First-principles data

compound  case  theory  remark  result
clean Ru(0001)  reaction Ru(EtCp)2 → C14H17Ru* + H* (by C-H scission; Ru(EtCp)2 = bis(ethylcyclopentadienyl)ruthenium) at a full inhibitor layer of benzoic acid (bound by PhCOOH → C7H5O2* + ½ H2; 1.9 per nm²), 10 Pa gas pressure, 1.57 nm² cell  transition-state theory on r2SCAN+rVV10  not checked against measurements; the inhibitors move aside, over an unknown barrier; with estimated vibrations  Arrhenius activation energy referenced to the adsorbed state at 250 °C 1.32 eV; log10 of the frequency factor for reaction of the adsorbed molecule in s⁻¹ at 250 °C 12.8; log10[k(250 °C)/s⁻¹] for the adsorbed precursor state reacting 0.2; log10(k$_{rev}$/s⁻¹) at 250 °C 11.9; log10 of the fraction of impinging molecules that react at 250 °C -10.0
SiO$_{2}$(101) (α-cristobalite, 4.9 single SiOH/nm²)  reaction O-H* + Ru(PhEt)(Et-chd) → O-Ru(PhEt)(Et-chd·H)* (Ru(PhEt)(Et-chd) = (1-ethyl-1,4-cyclohexadiene)(ethylbenzene)ruthenium), in-plane cell area 1.63 nm²  optB88-vdW//r2SCAN+rVV10  not checked against measurements  energy of the adsorbed products relative to the separated reactants -0.80 eV
F-terminated amorphous HfO$_{2}$ (6.7 F nm⁻²)  MoO2Cl2 adsorbed, 10 Pa gas pressure, 1.19 nm² cell  transition-state theory on r2SCAN+rVV10  not checked against measurements; includes a rearrangement of the surface; one patch of a glass that a learned potential made; the slab has a lower form  log10 of the equilibrium site occupancy (fraction of sites) by the intact molecule at 250 °C, neglecting reactions -0.5
clean Cu(111)  reaction Ru(EtCp)2 → C14H17Ru* + H* (by C-H scission; Ru(EtCp)2 = bis(ethylcyclopentadienyl)ruthenium) at a full inhibitor layer of isopropanol (bound by iPrOH → C3H7O* + ½ H2; 3.4 per nm²), less one molecule per cell,, in-plane cell area 1.48 nm²  rev-vdW-DF2//r2SCAN+rVV10  not checked against measurements; the inhibitors move aside, over an unknown barrier  ΔE$_{TS}$ (vs. separated reactants) 0.67 eV; ΔE‡ (from the adsorbed state) 1.50 eV; change in transition-state energy due to the inhibitor (inhibited − uninhibited, most favorable site on each) 0.33 eV; energy of the adsorbed products relative to the separated reactants 0.07 eV
wurtzite CoO(0001) with 5.7 bridging OH per nm² (a model of native cobalt oxide)  H2O adsorbed on a full inhibitor layer of ethanol (bound by EtOH + OH* → C2H5O* + H2O; 5.7 per nm²), in-plane cell area 1.40 nm²  rev-vdW-DF2//r2SCAN+rVV10  r2SCAN+rVV10 missed its lab check on layers' densities and losses; includes a rearrangement of the surface; the reference surface relaxed to a lower form; this method nearly closes the oxide's gap  energy change on adsorption of the intact molecule (negative if bound) -0.74 eV
bare TiN(100) slab  reaction Mo(CO)6 → Mo(CO)5* + CO* at a full inhibitor layer of benzenethiol (bound by PhSH → C6H5S* + ½ H2; 2.8 per nm²), in-plane cell area 1.78 nm²  r2SCAN+rVV10  not checked against measurements; the inhibitors move aside, over an unknown barrier  energy of the adsorbed products relative to the separated reactants 0.09 eV
clean W(110)  HfCl4 adsorbed on a full inhibitor layer of CF3C2H4SH (bound by CF3C2H4SH → C3H4SF3* + ½ H2; 6.1 per nm²), less one molecule per cell,, in-plane cell area 1.48 nm²  transition-state theory on optB88-vdW//r2SCAN+rVV10  not checked against measurements; the reference layer relaxed to a lower form; with estimated vibrations  log10 k$_{des}$ (k$_{des}$ in s⁻¹) for desorption of the intact molecule at 150 °C 11.7; log10 k$_{des}$ (k$_{des}$ in s⁻¹) for desorption of the intact molecule at 250 °C 12.7
amorphous Si$_{3}$N$_{4}$ with 4.3×10¹⁴ cm⁻² NH$_{2}$ and 4.3×10¹⁴ cm⁻² NH  reaction N-H* + HfCp(NMe2)3 → N-Hf(NMe2)3* + CpH (HfCp(NMe2)3 = (cyclopentadienyl)tris(dimethylamido)hafnium), in-plane cell area 1.16 nm²  HSE06-D3(BJ)//r2SCAN+rVV10  r2SCAN+rVV10 missed its lab check on barriers; a lower, reacted state exists; crowded by its periodic images; its edge-sharing tetrahedra may be unusually reactive; one patch of a glass that a learned potential made; the slab has a lower form  ΔE‡ (from the adsorbed state) 1.27 eV
amorphous TiO$_{2}$ (4.1 OH per nm²) with Mo(NtBu)2(NMe2)2 chemisorbed at a surface O-H site as O-Mo(NtBu)2(NMe2)* after loss of one dimethylamine molecule  H2 adsorbed, in-plane cell area 1.46 nm²  rev-vdW-DF2//r2SCAN+rVV10  not checked against measurements; one patch of a glass that a learned potential made; the precursor's own reaction is doubtful  energy change on adsorption of the intact molecule (negative if bound) -0.11 eV
clean Mo(110)  reaction MoF6 → MoF4* + F* + F* at a full inhibitor layer of aniline (bound by aniline → C6H6N* + ½ H2; 2.6 per nm²), in-plane cell area 1.54 nm²  r2SCAN+rVV10  not checked against measurements; the inhibitors move aside, over an unknown barrier  ΔE$_{TS}$ (vs. separated reactants) -1.29 eV; energy of the adsorbed products relative to the separated reactants -2.62 eV